Computed values

rev-vdW-DF2 gives the reaction of adsorbed Si2H6 with adsorbed F to give adsorbed SiH3SiH2 and adsorbed HF on Mo(321) pre-covered with 10.8 F atoms per nm² (in-plane cell area 1.11 nm²) (remark: this method missed its lab check on clean surfaces' barriers; an adsorbed state may be short-lived; the barrier may be far too high, as the path may not begin at the reactant's lowest pose) a reverse activation barrier from the separately adsorbed products of 1.63 eV.

optB88-vdW//rev-vdW-DF2 predicts that N2H4* → NH2NH* + H* on Ir(211) already carrying 12.8 × 10¹⁴ F adatoms/cm² (in-plane cell area 1.09 nm²) (remark: the same calculation in rev-vdW-DF2 missed its lab check on clean surfaces' barriers) has a reverse activation barrier from the separately adsorbed products of 0.80 eV and an energy of the transition state less that on the clean surface, both relative to the gas of -0.47 eV.